Computed values

## tetragonal LaYZn₂Si₂ (I-4m2), spin polarization neglected
r2SCAN results
volume: 21.0 Å³/atom

## MnF2 (Fm-3m)
r2SCAN+U+rVV10 results
density: 4.50 g/cm³
energy above competing phases: 15 meV/atom
expt.: MnF2 (tetragonal, P42/mnm): density = 3980 kg/m³ (298 K)

## KPbI3F2 (I4mm)
r2SCAN results
energy of formation: -1.58 eV/atom

## La2(CN2)NI (Cmmm)
r2SCAN results
net moment: 0.00 μB/atom

## RbReO4 (I41/a)
r2SCAN results
volume: 18.8 Å³/atom

## LiPt2Si (I4/mmm), no spin
r2SCAN results
bulk modulus: 191 GPa

## rhombohedral LaMn₂AsF₄ (R3m)
r2SCAN+U results
computed band gap: 0.00 eV

## Ce3Mn2N6 (I4/mmm)
r2SCAN results
density: 7.49 g/cm³
energy above competing phases: -54 meV/atom
cohesive energy: 5.61 eV/atom
states at Fermi level: 0.18 per eV per atom